Computed values

1. hydroxylated α-cristobalite SiO2(101) (single silanols, 4.9 OH/nm²), band of the bend of OH bonded to Si (mixed with the Si-O stretch of OH bonded to Si; motion of the slab's own bonds; the lower in wavenumber of 2 such; one mode per cell) at the reacting site before the step In-O-H* + HfCl4 → In-O-HfCl3* + HCl (earlier: InMe3 binds at O-H and loses Me as CH4, then H2O replaces the grafted group's Me with OH, releasing CH4 (twice)), cell area 1.6 nm²: DFT-PBEsol (remark: such values missed their lab check in r2SCAN+rVV10) harmonic wavenumber 874 cm-1